First-principles data

Task: estimate the r2SCAN+U result for monoclinic Ag<sub>2</sub>MgCoF<sub>6</sub> in P2<sub>1</sub>/c, #14.
Answer: conduction-band density-of-states effective mass 0.48 m_e, effective density of states at the conduction band edge at 300 K 8.4e+18 cm⁻³, energy of the next same-spin conduction band above the lowest conduction band 1.57 eV, effective mass of a hole (m*<sub>h</sub>) 37 m_e, effective hole mass for density of states calculations 22 m_e and VB effective density of states at 300 K 2.5e+21 cm⁻³

Task: estimate the r2SCAN+U result for trigonal Ba<sub>3</sub>Ta<sub>2</sub>VO<sub>9</sub> in P-3m1, #164.
Answer: slope of E<sub>g</sub> versus pressure -39.0 meV/GPa, calculated volume deformation potential of the band gap a<sub>V</sub> 5.82 eV, calculated slope of the minimum direct gap vs. ln(V/V<sub>0</sub>) 5.15 eV, d ln M/d ln V 0.33 and bulk modulus B 149 GPa